DFT results

MgZn4SSe4 (I-4m2, #119), -2% uniaxial strain along [001]; GGA-PBEsol (remark: without LO-TO splitting); highest-frequency Γ mode without LO–TO splitting 340 cm-1
NaLi2BiCl6 (R3); PET-OMat-S (machine-learned potential); formation enthalpy -1.65 eV atom⁻¹
In2Al4N3Sb3 (P3m1); r²SCAN; calculated Eg 0.00 eV
manganese platinum germanide Mn2PtGe (P4/mmm, #123), -3.6% uniaxial strain along [100]; HSE; cell volume per atom 15.5 Å³ per atom
B2NP (P-4m2, #115), +3% biaxial strain in the (110) plane, other dimensions held; r²SCAN; strain-induced change in total energy 27.26 meV atom⁻¹; mean in-plane stress σ∥ (positive = tensile) 16.30 GPa
magnesium cadmium zinc telluride MgCd2ZnTe4 (Cm, #8); GGA-PBEsol (remark: doubtful); mean high-frequency relative permittivity 7.830; zero-frequency electronic refractive index (directional average) 2.798
HfZr3N4Se2 (Cm, #8); HSE; formation enthalpy -1.78 eV atom⁻¹
Y-Ir-Al compound YIrAl2 (Cmcm, #63); GGA-PBEsol; D(E) averaged from about 0.2 eV below to about 0.2 eV above EF 0.635 states/eV per atom; isotropic shear modulus μ (Hill approximation) 45.74 GPa; E_VRH 119.7 GPa; VRH Poisson's ratio 0.309; longitudinal sound velocity vl (polycrystalline) 4.698 km/s; vt (polycrystal) 2.472 km/s
gadolinium scandium oxide GdScO2 (R-3m, #166); r²SCAN; cell volume per atom 17.4 Å³ per atom
Y-Ru-Cu compound Y3Ru2Cu (P4/mmm, #123); GGA-PBEsol; cell volume per atom 19.4 Å³ per atom
CaCdAsH (P63mc, #186), +1% uniaxial strain along [11-20]; r²SCAN; min. optical phonon freq. at Γ (imag. as negative) 59.60 cm-1; mean high-frequency relative permittivity 8.183; zero-frequency electronic refractive index (directional average) 2.861
Zr-Ta-V compound ZrTaV4 (F-43m, #216); PET-OMat-S (machine-learned potential); bulk elastic modulus 145 GPa
Cu2Ga4As2Se3S (C2, #5); r²SCAN; formation enthalpy -0.54 eV atom⁻¹
Ta-W-Cr compound Ta4WCr (P4/mmm, #123); PET-OMat-S (machine-learned potential); bulk elastic modulus 208 GPa
Ba2CdB2O6 (C2/m, #12), +3% uniaxial strain along [010]; r²SCAN; calculated Eg 3.99 eV
Ir2P2TeS (P21, #4); GGA-PBEsol; cell volume per atom 16.7 Å³ per atom
La-Cu compound LaCu (R-3m, #166); r²SCAN; formation enthalpy -0.12 eV atom⁻¹
Co-Ir-Zn compound Co2IrZn (P4/mmm, #123); GGA-PBEsol; min. optical phonon freq. at Γ (imag. as negative) 124.4 cm-1
BaScGeF (P4/nmm), +1% biaxial strain in the (110) plane; r²SCAN; min. optical phonon freq. at Γ (imag. as negative) 48.03 cm-1
BaNbP2O8 (C2/m, #12), +1.5% uniaxial strain along [100]; MACE-MPA-0 (machine-learned potential) (remark: without LO-TO splitting); highest-frequency Γ mode without LO–TO splitting 1106 cm-1
Hf-Zr-Mo-Au compound HfZrMoAu (F-43m, #216); PET-OMat-S (machine-learned potential); cell volume per atom 19.0 Å³ per atom
RhPSe (P213, #198); GGA-PBEsol; cell volume per atom 16.1 Å³ per atom
MoSiGe (P3212); r²SCAN; cell volume per atom 14.1 Å³ per atom
Mg2Pb3S3Se2 (R-3m, #166), -1% biaxial strain in the (10-10) plane; MACE-MPA-0 (machine-learned potential); cell volume per atom 24.4 Å³ per atom